First-principles data

An O atom (bonded to 1 In and 2 Ga; 3.09 Å from the defect) at an O vacancy (charge +2; the missing O was bonded to 3 Ga; nearest metals Ga at 1.7 Å, Ga at 2.3 Å, Ga at 2.3 Å, Ga at 3.4 Å and Ga at 3.6 Å) in a-In–Ga–Zn–O with cation ratio In:Ga:Zn = 1:4:1 was studied in r2SCAN (remark: such values missed their lab check; a learned potential made the glass), where its ¹⁷O quadrupolar coupling constant C_Q equals 5.82 MHz and its asymmetry parameter of the nuclear quadrupole interaction equals 0.41.